Simulation summary

initially bare Cu(100), after adsorbing 3.9 I per nm², removal of one surface atom as CuI(g), 1.01 nm² cell | r2SCAN+rVV10 (remark: not checked against measurements; an upper bound) | ΔE$_{removal}$ at the most favorable site found, with any ligands drawn from the surface: 4.89 eV
H-passivated Si(111) (one H per top Si atom) in which 5.2 H/nm² have been swapped for Br, removal of one surface atom as SiBr2(g), periodic surface cell, 1.15 nm² in area | HSE06//r2SCAN+rVV10 (remark: not checked against measurements; an upper bound) | ΔE$_{removal}$ at the most favorable site found, with any ligands drawn from the surface: 5.73 eV
reorganized form of the bare monoclinic HfO$_{2}$ (001) facet after HCl adsorption to a coverage of 8.5 nm⁻², removal of one surface atom as HfCl4(g), periodic surface cell, 1.05 nm² in area | rev-vdW-DF2//r2SCAN+rVV10 (remark: not checked against measurements; a rebuilt layer, which a real surface needn't reach; an upper bound) | ΔE$_{removal}$ at the most favorable site found, with any ligands drawn from the surface: 2.63 eV
AlN(10-10), with one NH2 on each top Al and one H on each top N, after adsorbing 4.3 HF per nm², removal of one surface atom as AlF3(g), periodic surface cell, 0.93 nm² in area | HSE06//r2SCAN+rVV10 (remark: not checked against measurements; an upper bound) | ΔE$_{removal}$ at the most favorable site found, with any ligands drawn from the surface: 7.82 eV
initially bare TiN(100), after adsorbing 1.4 Cl per nm², removal of one surface atom as TiCl(g), 0.71 nm² cell | rev-vdW-DF2//r2SCAN+rVV10 (remark: not checked against measurements; an upper bound) | ΔE$_{removal}$ at the most favorable site found, with any ligands drawn from the surface: 8.17 eV
RuAl (110) surface, bare before adsorption, with 8.0 × 10¹⁴ Cl atoms/cm² adsorbed, removal of one surface atom as AlCl3(g), periodic surface cell, 1.00 nm² in area | r2SCAN+rVV10 (remark: not checked against measurements; an upper bound; r2SCAN+rVV10's magnetism here may be an artefact) | ΔE$_{removal}$ at the most favorable site found, with any ligands drawn from the surface: 4.43 eV
initially bare Mo(100), after adsorbing 15.2 Cl per nm², removal of one surface atom as MoCl4(g), 0.79 nm² cell | r2SCAN+rVV10 (remark: not checked against measurements; a rebuilt layer, which a real surface needn't reach; an upper bound; r2SCAN+rVV10's magnetism here may be an artefact) | ΔE$_{removal}$ at the most favorable site found, with any ligands drawn from the surface: 0.60 eV
hydroxylated m-ZrO$_{2}$($\bar{1}$11) (4.5 bridging OH/nm²) after adsorption of 4.5 HF/nm², removal of one surface atom as ZrF4(g), periodic surface cell, 1.33 nm² in area | RPBE//r2SCAN+rVV10 (remark: not checked against measurements; a rebuilt layer, which a real surface needn't reach; an upper bound) | ΔE$_{removal}$ at the most favorable site found, with any ligands drawn from the surface: 3.35 eV